DFT results

## Ta3NbNi4 in I4mm
RPA@r2SCAN results
alloy formation enthalpy from the P4/nmm parent compounds TaNi and NbNi: -10.76 meV atom⁻¹